Formula  Case  Theory  Remark  Core-level Mo 3d5/2 binding energy (from the Fermi level, calibrated to one measured line) [eV]  Core-level Mo 3d5/2 binding-energy shift (relative to the substrate's own line) [eV]  Initial-state part of the Mo 3d5/2 shift (relative to the substrate's own line) [eV]  Final-state (screening) part of the Mo 3d5/2 shift (relative to the substrate's own line) [eV]
pristine Mo(110)  surface Mo atom (bonded to 10 Mo, and to O of the adsorbate; 0.1 Å above the adsorbate-free surface's top heavy atom; one of 2 alike) beside the adsorbed product of the step OMe* → H2C=O* + H* (earlier: OMe is adsorbed alone), coverage 0.89 per nm²  r²SCAN ΔSCF on r²SCAN+rVV10 geometries  the product may have lower forms  227.85  -0.05  0.10  -0.15